{"formula": "arsenious sulfide", "sg": "Ia-3", "xc": "r2SCAN+rVV10, without spin-orbit coupling, averaged at 300 K, over all directions", "mean hole mass [mₑ]": 3.08}
{"formula": "Al2FeLi3O6", "sg": "P43212", "xc": "r2SCAN+U", "density [g/cm³]": 2.91, "energy above competing phases [meV/atom]": 35}
{"formula": "Hf2ReV3 (11-22)", "sg": "P63/mmc", "xc": "DFT-r2SCAN", "work function [eV]": 3.87}
{"formula": "O4SnZr", "sg": "P21212", "xc": "DFT-PBEsol", "density [g/cm³]": 6.32, "energy above competing phases [meV/atom]": 50}
{"formula": "LiMg2Hg2AlS6", "sg": "P1", "xc": "r2SCAN+rVV10", "net magnetic moment [μB/atom]": 0.00}
{"formula": "Cu11GaO16RbSr3", "sg": "Cm", "xc": "DFT-HSE06", "formation energy [eV/atom]": -1.21}
{"formula": "B6CLi", "sg": "Amm2", "xc": "DFT-r2SCAN", "electronic permittivity by r2SCAN": 7.11}
{"formula": "InNbNi2", "sg": "Fm-3m", "xc": "DFT-r2SCAN", "volume [Å³/atom]": 14.5}